Computed values

a-In–Ga–Zn–O with cation ratio In:Ga:Zn = 1:3:2, Ga atom (bonded to 4 O at 1.82 to 1.87 Å), sample 2, generated by quenching, no defect introduced / LAK on r2SCAN geometries (remark: such values missed their lab check; a learned potential made the glass) / nuclear quadrupole coupling constant C_Q of ⁷¹Ga: -6.7 MHz